formula & case & theory & remark & EA [eV] \\
\hline
ordered InSe$_{0.5}$S$_{0.5}$ & 2D slab & r2SCAN+D3(BJ) & doubtful & 4.39 \\
ordered In$_{0.5}$Ga$_{0.5}$Se & 2D slab, +1.6% uniaxial strain along the shortest lattice vector & PBE & doubtful & 4.51 \\
ordered Mg$_{0.5}$Cd$_{0.5}$Cl$_{2}$ & 2D slab & LDA & - & 4.07 \\
Ba$_{2}$GeS$_{4}$Sn & 2D slab & vdW-DF-cx & doubtful & 1.87 \\
CrGeTe$_{3}$ & 2D slab, both in-plane lattice constants changed by +4% & revPBE & - & 4.61 \\
Bi2SbAsSe3Te3 & sheet & PBEsol & doubtful & 4.79 \\
ClIn & 2D slab & PBEsol & - & 2.57 \\
I$_{2}$Mn & 2D slab & HSE06 & - & 3.18 \\
BiSbSeTe$_{2}$ & 2D slab & LDA & doubtful & 4.93 \\
NbReS$_{6}$W & 2D slab, both in-plane lattice constants changed by +2.4% & HSE06@PBE & - & 4.43 \\
Sb$_{2}$Se$_{2}$Te & 2D slab, both in-plane lattice constants changed by +1.6% & PBE+D3(BJ) & doubtful & 4.84 \\
MgO$_{2}$Sn & 2D slab & LDA & doubtful & 2.73 \\